Computed values

Compound  Symmetry  Case  Theory  Remark  Effective mass of electrons [m₀]
Al4ZrGeS10  Amm2  +1% biaxial strain in the (100) plane, other dimensions held  r2SCAN meta-GGA  doubtful  0.90
barium hafnium zirconium fluoride (Ba2HfZrF12)  #21  -  r2SCAN meta-GGA  doubtful  8.38
Ag3AsO3  #161  -  GGA-PBEsol  -  1.15
PtSnSe3  C2/m  -  rev-vdW-DF2  -  0.24
CdMnSSe  #25  -  TM  doubtful: the gap is so narrow that the bands may be inverted  1.45
SeO2Cl2  #43  -  GLLB-SC  -  0.88
C4Cl3CoO4Pb  R3  -  rVV10  -  1.97
zinc gallium selenide  #227  -  PBEsol+D3(BJ)  -  0.04
Be2CuScTe4  I-42m  -  r2SCAN meta-GGA  -  0.76
C8H12N4  P-1  -1.2% uniaxial strain along [001]  vdW-DF-cx  -  4.43
C3H3N7S3  #2  -  r2SCAN+rVV10  doubtful  1.38
HfZrSi4C6  #8  ε_biax = +2% in the (001) plane  GGA-PBEsol  -  0.33
GaSCl  #38  ε_biax = +1.5% in the (001) plane  rev-vdW-DF2  -  0.31
C4H6Cl10Ge4  P-1  -  vdW-DF-C09  doubtful  2.44
Rb2MgGeS4  #121  -  TASK  -  1.02
gallium aluminum arsenide (GaAlAs2)  #115  -  GGA-PBEsol  -  0.07
alpha-strontium metasilicate  -  uniaxial [010] strain of +2.4%, laterally clamped  GGA-PBEsol  -  0.45
SrAg2SiTe4  #23  -  HSE06 hybrid DFT  -  0.33
C6H4ClNO  #4  -  rVV10  doubtful  2.61
Mg2CdZnS4  P3m1  -  LAK  -  0.27
Li2BrI  #123  -  GGA-PBEsol  doubtful  0.34
tetragonal SrHfO3  I4/mcm  -0.75% uniaxial strain along [110]  GGA-PBEsol  -  0.63
SrCuSeF  #129  ε_biax = +1.5% in the (001) plane  GGA-PBEsol  -  0.24
NaIBr6  #2  -  MGGAC  -  1.05